NbCrMnO6 (space group P4_2nm, no. 102) was studied in r2SCAN+U and HSE06 (remark: signs depend on the cell's orientation), where its d15 coefficient equals -3.9 pC/N, its d31 coefficient equals -0.5 pC/N and its d33 coefficient equals 0.8 pC/N.

Al2Te5 (space group Cmc2_1, no. 36) was studied in r2SCAN+rVV10 and r2SCAN (remark: signs depend on the cell's orientation), where its d15 coefficient equals 148 pC/N, its d24 coefficient equals 6.9 pC/N, its d31 coefficient equals 0.2 pC/N, its d32 coefficient equals -1.2 pC/N and its d33 coefficient equals 4.0 pC/N.

Sr2Sn3O8 (space group P63mc) was studied in r2SCAN (remark: signs depend on the cell's orientation), where its d15 coefficient equals 13.7 pC/N, its d31 coefficient equals 2.1 pC/N and its d33 coefficient equals -3.7 pC/N.

Within r2SCAN, MgZnF4 (space group Pnc2) (remark: signs depend on the cell's orientation) is found to have a d15 coefficient of -1.8 pC/N, a d24 coefficient of 2.6 pC/N, a d31 coefficient of -0.9 pC/N, a d32 coefficient of 1.7 pC/N and a d33 coefficient of -0.9 pC/N.

VAgP2Se6 (space group P1, no. 1) was studied in r2SCAN+rVV10 and HSE06 (remark: signs depend on the cell's orientation), where its d31 coefficient equals -0.2 pC/N, its d32 coefficient equals 0.2 pC/N, its d33 coefficient equals -1.0 pC/N, its d34 coefficient equals -3.3 pC/N, its d35 coefficient equals 0.3 pC/N and its d36 coefficient equals 0.3 pC/N.

Within r2SCAN+rVV10 and r2SCAN, δ-gallium selenide (space group P6_3mc, no. 186) (remark: signs depend on the cell's orientation) is found to have a d15 coefficient of 1.6 pC/N, a d31 coefficient of 0.0 pC/N and a d33 coefficient of 0.4 pC/N.

MnZn3Se4 (space group I-42m, no. 121) was studied in r2SCAN and PBEsol+U (remark: signs depend on the cell's orientation), where its d14 coefficient equals 0.9 pC/N and its d36 coefficient equals 0.7 pC/N.

NiKP3O9 (space group R3, no. 146) was studied in r2SCAN+U and HSE06 (remark: signs depend on the cell's orientation), where its d11 coefficient equals 0.9 pC/N, its d14 coefficient equals 0.0 pC/N, its d15 coefficient equals -1.3 pC/N, its d22 coefficient equals -1.2 pC/N, its d31 coefficient equals -0.4 pC/N and its d33 coefficient equals -0.7 pC/N.

Al7BN8 (space group Cm, no. 8) was studied in r2SCAN (remark: signs depend on the cell's orientation), where its d31 coefficient equals 0.1 pC/N, its d32 coefficient equals 1.4 pC/N, its d33 coefficient equals -1.3 pC/N and its d35 coefficient equals 0.5 pC/N.

BaSi4O9 (space group P321, no. 150) was studied in r2SCAN (remark: signs depend on the cell's orientation), where its d11 coefficient equals -0.1 pC/N and its d14 coefficient equals -0.3 pC/N.

BiRhHf (space group F-43m, no. 216) was studied in r2SCAN (remark: signs depend on the cell's orientation), where its d14 coefficient equals -6.7 pC/N.

Within r2SCAN+rVV10 and r2SCAN, GaSe2 (space group P1) (remark: signs depend on the cell's orientation) is found to have a d31 coefficient of -0.7 pC/N, a d32 coefficient of -14.7 pC/N, a d33 coefficient of -4.1 pC/N, a d34 coefficient of 0.0 pC/N, a d35 coefficient of -8.7 pC/N and a d36 coefficient of -20.8 pC/N.

HgMg4S5 (space group R3m, no. 160) was studied in r2SCAN (remark: signs depend on the cell's orientation), where its d15 coefficient equals 4.0 pC/N, its d22 coefficient equals 6.6 pC/N, its d31 coefficient equals 3.4 pC/N and its d33 coefficient equals -6.8 pC/N.

Within r2SCAN+rVV10 and HSE06, Mg4MnTe4S (space group I-4) (remark: signs depend on the cell's orientation) is found to have a d14 coefficient of 6.2 pC/N, a d15 coefficient of 4.8 pC/N, a d31 coefficient of 2.7 pC/N and a d36 coefficient of 5.8 pC/N.

Mg2Ge2As3P (space group C2, no. 5) was studied in r2SCAN (remark: signs depend on the cell's orientation), where its d14 coefficient equals 1.7 pC/N, its d16 coefficient equals -2.3 pC/N, its d21 coefficient equals -0.6 pC/N, its d22 coefficient equals -0.4 pC/N, its d23 coefficient equals 1.2 pC/N and its d25 coefficient equals 0.2 pC/N.

Ca2TiO9P2 (space group Cc, no. 9) was studied in r2SCAN (remark: signs depend on the cell's orientation), where its d11 coefficient equals -0.9 pC/N, its d12 coefficient equals 2.0 pC/N, its d13 coefficient equals -6.0 pC/N, its d15 coefficient equals -5.3 pC/N, its d24 coefficient equals -1.5 pC/N and its d26 coefficient equals 3.5 pC/N.

Within r2SCAN, β-Mo2BaTeO9 (remark: signs depend on the cell's orientation) is found to have a d14 coefficient of 18.9 pC/N, a d16 coefficient of 39.9 pC/N, a d21 coefficient of -0.2 pC/N, a d22 coefficient of 10.1 pC/N, a d23 coefficient of -0.8 pC/N and a d25 coefficient of 1.2 pC/N.

CdAg2SiTe3Se (space group Cm, no. 8) was studied in r2SCAN+rVV10 and r2SCAN (remark: signs depend on the cell's orientation), where its d11 coefficient equals 1.8 pC/N, its d12 coefficient equals -1.0 pC/N, its d13 coefficient equals -0.6 pC/N, its d15 coefficient equals -7.6 pC/N, its d24 coefficient equals 7.7 pC/N and its d26 coefficient equals 2.2 pC/N.

TiSrSi3O9 (space group P-6c2, no. 188) was studied in r2SCAN (remark: signs depend on the cell's orientation), where its d22 coefficient equals -0.6 pC/N.

AlAgSiO4 (space group I-4, no. 82) was studied in r2SCAN (remark: signs depend on the cell's orientation), where its d14 coefficient equals -5.4 pC/N, its d15 coefficient equals -2.4 pC/N, its d31 coefficient equals -2.1 pC/N and its d36 coefficient equals -6.1 pC/N.

copper iron selenide (CuFeSe2) (space group P-42m, no. 111) was studied in r2SCAN and PBEsol+U (remark: signs depend on the cell's orientation), where its d14 coefficient equals 3.3 pC/N and its d36 coefficient equals 9.7 pC/N.

Within r2SCAN, wurtzite-derived Mg2PN3 (remark: signs depend on the cell's orientation) is found to have a d15 coefficient of 2.3 pC/N, a d24 coefficient of 0.4 pC/N, a d31 coefficient of 6.1 pC/N, a d32 coefficient of 8.5 pC/N and a d33 coefficient of -20.0 pC/N.

Within r2SCAN, CaMg2MoN4 (space group Pmn21) (remark: signs depend on the cell's orientation) is found to have a d15 coefficient of 1.2 pC/N, a d24 coefficient of 8.2 pC/N, a d31 coefficient of 9.2 pC/N, a d32 coefficient of 2.5 pC/N and a d33 coefficient of -15.7 pC/N.

Within r2SCAN+rVV10 and r2SCAN, cadmium sulfide (CdS) (space group R3m, no. 160) (remark: signs depend on the cell's orientation) is found to have a d15 coefficient of -14.8 pC/N, a d22 coefficient of 1.9 pC/N, a d31 coefficient of -5.1 pC/N and a d33 coefficient of 10.0 pC/N.

Within r2SCAN+rVV10 and HSE06, half-Heusler BiPdCe (remark: signs depend on the cell's orientation) is found to have a d14 coefficient of 4.8 pC/N.

SrCaO4 (space group C2, no. 5) was studied in r2SCAN (remark: signs depend on the cell's orientation), where its d14 coefficient equals -0.2 pC/N, its d16 coefficient equals -1.8 pC/N, its d21 coefficient equals -0.4 pC/N, its d22 coefficient equals -0.5 pC/N, its d23 coefficient equals 0.0 pC/N and its d25 coefficient equals -0.2 pC/N.

ScMnO3 (space group P6_3cm, no. 185) was studied in r2SCAN+U and HSE06 (remark: signs depend on the cell's orientation), where its d15 coefficient equals 3.1 pC/N, its d31 coefficient equals 0.5 pC/N and its d33 coefficient equals -0.4 pC/N.

ScY3O6 (space group Cmc2_1, no. 36) was studied in r2SCAN (remark: signs depend on the cell's orientation), where its d15 coefficient equals 1.2 pC/N, its d24 coefficient equals 6.7 pC/N, its d31 coefficient equals -1.4 pC/N, its d32 coefficient equals 1.4 pC/N and its d33 coefficient equals -0.5 pC/N.

Within r2SCAN+rVV10 and r2SCAN, LaKGeS4 (space group P2_1, no. 4) (remark: signs depend on the cell's orientation) is found to have a d14 coefficient of -0.9 pC/N, a d16 coefficient of -2.6 pC/N, a d21 coefficient of 1.3 pC/N, a d22 coefficient of 15.6 pC/N, a d23 coefficient of -6.2 pC/N and a d25 coefficient of -1.4 pC/N.

Within r2SCAN, Nowotny–Juza lithium zinc phosphide (remark: signs depend on the cell's orientation) is found to have a d14 coefficient of 10.7 pC/N.

hafnium titanate (HfTiO4) (space group P1, no. 1) was studied in r2SCAN (remark: signs depend on the cell's orientation), where its d31 coefficient equals -1.2 pC/N, its d32 coefficient equals 1.5 pC/N, its d33 coefficient equals 0.3 pC/N, its d34 coefficient equals 14.7 pC/N, its d35 coefficient equals 1.5 pC/N and its d36 coefficient equals 2.6 pC/N.

CsTi3O19P5 (space group Cm, no. 8) was studied in r2SCAN (remark: signs depend on the cell's orientation), where its d11 coefficient equals -0.9 pC/N, its d12 coefficient equals 0.8 pC/N, its d13 coefficient equals -0.2 pC/N, its d15 coefficient equals -1.4 pC/N, its d24 coefficient equals -8.2 pC/N and its d26 coefficient equals 0.8 pC/N.